formula & space group & functional & remark & result & experimental value \\
\hline
Ag2ZnSiSTe3 & Cm & PET-OMAD-S (machine-learned potential) & - & polycrystalline shear modulus in the Voigt-Reuss-Hill approximation 15.88 GPa; Young's modulus (Voigt–Reuss–Hill average) 43.08 GPa; Poisson's ratio (Voigt–Reuss–Hill average) 0.357; longitudinal sound velocity v$_{l}$ (polycrystalline) 3.555 km/s; polycrystalline shear wave velocity 1.678 km/s; Debye temperature (elastic) 188.2 K & - \\
VMoGe$_{4}$ & C2/m, no. 12 & SevenNet-0 (machine-learned potential) & - & polycrystalline shear modulus in the Voigt-Reuss-Hill approximation 44.96 GPa; Young's modulus (Voigt–Reuss–Hill average) 122.5 GPa; Poisson's ratio (Voigt–Reuss–Hill average) 0.363; longitudinal sound velocity v$_{l}$ (polycrystalline) 5.121 km/s; polycrystalline shear wave velocity 2.377 km/s; Debye temperature (elastic) 321.7 K & - \\
ordered Sr$_{2.5}$Ca$_{0.5}$GeO & I4/mmm, no. 139 & DFT-PBEsol & - & polycrystalline shear modulus in the Voigt-Reuss-Hill approximation 41.95 GPa; Young's modulus (Voigt–Reuss–Hill average) 99.29 GPa; maximum zone-centre phonon frequency ω$_{max}$ of the modelled cell 364.3 cm⁻¹; Poisson's ratio (Voigt–Reuss–Hill average) 0.183; longitudinal sound velocity v$_{l}$ (polycrystalline) 4.906 km/s; polycrystalline shear wave velocity 3.055 km/s & - \\
ordered Cd$_{0.625}$Hg$_{0.125}$Zn$_{0.25}$S & P3m1, no. 156 & PET-OMAD-S (machine-learned potential) & - & polycrystalline shear modulus in the Voigt-Reuss-Hill approximation 18.54 GPa; Young's modulus (Voigt–Reuss–Hill average) 50.61 GPa; elastic stiffness c11 84.78 GPa; elastic stiffness c12 50.75 GPa; elastic stiffness c13 45.90 GPa; elastic stiffness c33 109.1 GPa & - \\
ordered Mg$_{0.25}$Cd$_{0.75}$Se$_{0.5}$S$_{0.5}$ & Cmm2, no. 35 & MACE-MPA-0 (machine-learned potential) & - & polycrystalline shear modulus in the Voigt-Reuss-Hill approximation 14.79 GPa; Young's modulus (Voigt–Reuss–Hill average) 40.04 GPa; maximum zone-centre phonon frequency ω$_{max}$ of the modelled cell 291.5 cm⁻¹; ΔH$_{mix}$ relative to MgCd$_{3}$S$_{4}$ (P-43m) and MgCd$_{3}$Se$_{4}$ (P-43m) 5.770 meV per atom; Poisson's ratio (Voigt–Reuss–Hill average) 0.353; longitudinal sound velocity v$_{l}$ (polycrystalline) 3.845 km/s & - \\
AlGe2Sb & I-42d & SevenNet-l3i5 (machine-learned potential) & - & polycrystalline shear modulus in the Voigt-Reuss-Hill approximation 14.91 GPa; Young's modulus (Voigt–Reuss–Hill average) 41.31 GPa; elastic stiffness c11 79.01 GPa; elastic stiffness c12 51.99 GPa; elastic stiffness c13 50.70 GPa; elastic stiffness c33 77.06 GPa & - \\
Ba$_{2}$Ag$_{5}$BiSe$_{5}$S & Cm, no. 8 & PET-MAD-S 1.6+D3(BJ) (machine-learned potential) & - & polycrystalline shear modulus in the Voigt-Reuss-Hill approximation 19.31 GPa; Young's modulus (Voigt–Reuss–Hill average) 51.39 GPa; maximum zone-centre phonon frequency ω$_{max}$ of the modelled cell 226.1 cm⁻¹; ΔH$_{mix}$ relative to Ba$_{2}$Ag$_{5}$BiS$_{6}$ (C2/m) and Ba$_{2}$Ag$_{5}$BiSe$_{6}$ (C2/m) 2.233 meV per atom; Poisson's ratio (Voigt–Reuss–Hill average) 0.331; longitudinal sound velocity v$_{l}$ (polycrystalline) 3.348 km/s & - \\
TaCuAg$_2$Te$_4$ & P$\bar{4}$2m & PET-OMAD-S (machine-learned potential) & - & polycrystalline shear modulus in the Voigt-Reuss-Hill approximation 11.97 GPa; Young's modulus (Voigt–Reuss–Hill average) 30.46 GPa; elastic stiffness c11 42.98 GPa; elastic stiffness c12 11.84 GPa; elastic stiffness c13 12.76 GPa; elastic stiffness c33 40.03 GPa & - \\
CsK2AsO4 & I-42m & DFT (LDA) & - & polycrystalline shear modulus in the Voigt-Reuss-Hill approximation 10.99 GPa; Young's modulus (Voigt–Reuss–Hill average) 30.37 GPa; elastic stiffness c11 85.86 GPa; elastic stiffness c12 26.87 GPa; elastic stiffness c13 31.95 GPa & - \\
AgBiF$_{4}$ & P4/mmm, no. 123 & PBEsol+D4 & - & polycrystalline shear modulus in the Voigt-Reuss-Hill approximation 25.11 GPa; Young's modulus (Voigt–Reuss–Hill average) 68.42 GPa; elastic stiffness c11 140.4 GPa; elastic stiffness c12 72.17 GPa; elastic stiffness c13 56.39 GPa & - \\
Zr$_{2}$WIn & P4/mmm, no. 123 & PET-OMat-S (machine-learned potential) & - & polycrystalline shear modulus in the Voigt-Reuss-Hill approximation 50.49 GPa; Young's modulus (Voigt–Reuss–Hill average) 132.1 GPa; elastic stiffness c11 194.1 GPa; elastic stiffness c12 97.57 GPa; elastic stiffness c13 87.68 GPa; elastic stiffness c33 128.5 GPa & - \\
CAS2 & P-3, no. 147 & MACE-MPA-0 (machine-learned potential) & - & polycrystalline shear modulus in the Voigt-Reuss-Hill approximation 45.24 GPa; Young's modulus (Voigt–Reuss–Hill average) 117.0 GPa; elastic stiffness c11 181.9 GPa; elastic stiffness c12 75.30 GPa; elastic stiffness c13 48.35 GPa; elastic stiffness c33 149.5 GPa & CaAl2Si2O8 (Ca-feldspar, P-1): Young's modulus = 99 GPa; CaAl2Si2O8 (anorthite, P-1): shear modulus = 39.9 GPa (298 K, isotropic aggregate) \\
CoMoN$_{2}$ & P6$_{3}$mc, no. 186 & DFT-r2SCAN & doubtful & polycrystalline shear modulus in the Voigt-Reuss-Hill approximation 94.72 GPa; Young's modulus (Voigt–Reuss–Hill average) 253.1 GPa; elastic stiffness c11 461.1 GPa; elastic stiffness c12 152.2 GPa; elastic stiffness c13 111.9 GPa; elastic stiffness c33 654.7 GPa & - \\
CsNaHgTe$_{2}$ & I-4m2, no. 119 & PET-OMat-S (machine-learned potential) & - & polycrystalline shear modulus in the Voigt-Reuss-Hill approximation 7.87 GPa; Young's modulus (Voigt–Reuss–Hill average) 20.00 GPa; elastic stiffness c11 32.40 GPa; elastic stiffness c12 7.49 GPa; elastic stiffness c13 8.19 GPa; elastic stiffness c33 20.70 GPa & - \\
Sr$_{2}$AgCuSe$_{4}$ & C2/m, no. 12 & DFT-r2SCAN & - & polycrystalline shear modulus in the Voigt-Reuss-Hill approximation 15.02 GPa; Young's modulus (Voigt–Reuss–Hill average) 40.31 GPa; Poisson's ratio (Voigt–Reuss–Hill average) 0.342; longitudinal sound velocity v$_{l}$ (polycrystalline) 3.514 km/s; polycrystalline shear wave velocity 1.723 km/s; Debye temperature (elastic) 191.6 K & - \\
TlHSnF$_{6}$ & P1, no. 1 & SevenNet-0 (machine-learned potential) & - & polycrystalline shear modulus in the Voigt-Reuss-Hill approximation 4.49 GPa; Young's modulus (Voigt–Reuss–Hill average) 11.51 GPa; Poisson's ratio (Voigt–Reuss–Hill average) 0.281; longitudinal sound velocity v$_{l}$ (polycrystalline) 1.790 km/s; polycrystalline shear wave velocity 0.988 km/s; Debye temperature (elastic) 126.1 K & - \\